First-principles data

Within HSE06 on r²SCAN+rVV10 geometries, the antipolar Pbca phase of ZrO$_2$ with Sc and W substituted on 12.5% and 6.25% of the cation sites, respectively (unstressed, disorder represented by a single Zr$_{26}$Sc$_4$W$_2$O$_{64}$ quasirandom cell) (remark: not checked against measurements) is found to have a highest occupied level relative to that of the polar Pca2_1 phase, aligned at the anions of -0.11 eV and a conduction-band offset relative to the polar Pca21 phase (anion-aligned) of -0.12 eV. Within HSE06 on r²SCAN+rVV10 geometries, HfO$_2$ in the orthorhombic Pbcn structure with 12.5% Pr on the cation sublattice and 3.12% charge-compensating vacancies on the O sublattice (unstressed, disorder represented by a single Hf$_{28}$Pr$_4$O$_{62}$ quasirandom cell) (remark: not checked against measurements; the polar phase is strongly distorted; 4f levels left out) is found to have a highest occupied level relative to that of the polar Pca2_1 phase, aligned at the anions of -0.25 eV and a conduction-band offset relative to the polar Pca21 phase (anion-aligned) of -0.63 eV. the antipolar Pbca phase of Hf$_{0.25}$Zr$_{0.75}$O$_2$ with Sr substituted on 6.25% of the cation sites and 3.12% of the O sites vacant for charge compensation (unstressed, disorder represented by a single Zr$_{23}$Hf$_7$Sr$_2$O$_{62}$ quasirandom cell) was studied in HSE06 on r²SCAN+rVV10 geometries (remark: not checked against measurements), where its highest occupied level relative to that of the polar Pca2_1 phase, aligned at the anions equals -0.11 eV and its conduction-band offset relative to the polar Pca21 phase (anion-aligned) equals 0.15 eV. non-polar orthorhombic (Pbcn) HfO$_2$ with Ca on 3.12% of the cation sites, compensating vacancies on 1.56% of the O sites and uncompensated vacancies on 3.12% of the O sites (unstressed, disorder represented by a single Hf$_{31}$CaO$_{61}$ quasirandom cell) was studied in HSE06 on r²SCAN+rVV10 geometries (remark: not checked against measurements), where its highest occupied level relative to that of the polar Pca2_1 phase, aligned at the anions equals 0.32 eV and its conduction-band offset relative to the polar Pca21 phase (anion-aligned) equals -0.35 eV.